First-principles data

According to r2SCAN+rVV10, without spin-orbit coupling, averaged at 300 K, over all directions, Ca2V3O8 (C2/m) has a ⟨mh*⟩ of 4.97 m_0. According to r2SCAN+rVV10, averaged at 300 K, CdVO3Cl (Pnma) has a ⟨mh*⟩ of 5.61 m_0. According to r2SCAN+rVV10, without spin-orbit coupling, averaged at 300 K, over all directions, YCuTe2 (P3m1) has a ⟨mh*⟩ of 0.44 m_0. At the r2SCAN+rVV10, without spin-orbit coupling, averaged at 300 K, over all directions level, Ba2ZnGe2O7 (P-421m, #113) shows a ⟨mh*⟩ of 4.46 m_0. According to r2SCAN, without spin-orbit coupling, averaged at 300 K, over all directions, Sc2In4O9 (P-3c1) has a ⟨mh*⟩ of 2.06 m_0. At the r2SCAN+rVV10, without spin-orbit coupling, averaged at 300 K, over all directions level, chalcopyrite CuAlTe2 shows a ⟨mh*⟩ of 0.56 m_0. At the r2SCAN+rVV10, without spin-orbit coupling, averaged at 300 K, over all directions level, ordered Cd0.75Zn0.25S (P-43m, #215) shows a ⟨mh*⟩ of 0.92 m_0. According to r2SCAN+rVV10, averaged at 300 K, wurtz-stannite Ag2CdGeS4 has a ⟨mh*⟩ of 0.86 m_0. According to r2SCAN+rVV10, averaged at 300 K, hexagonal InGaO3 (P63/mmc) has a ⟨mh*⟩ of 2.60 m_0. According to r2SCAN+rVV10, without spin-orbit coupling, averaged at 300 K, over all directions, KBaBiWO6 (F-43m) has a ⟨mh*⟩ of 0.34 m_0. According to r2SCAN+rVV10, without spin-orbit coupling, averaged at 300 K, over all directions, LiScS2 (R-3m, #166) has a ⟨mh*⟩ of 0.78 m_0. According to r2SCAN+rVV10, without spin-orbit coupling, averaged at 300 K, over all directions, Dy3SbO3 (C2/m, #12) has a ⟨mh*⟩ of 0.32 m_0.